DFT-r2SCAN run on Co_Ni at the (111) twin boundary of MnP-type NiSi, optimal segregation site, A = 1.14 nm² per solute atom finished: shortest Co–Si interatomic distance involving the solute = 2.24 Å, shortest Co–Ni interatomic distance involving the solute = 2.60 Å, Hirshfeld spin moment of the Co solute = 0.00 μB, Voronoi volume of the Co solute = 11.0 Å3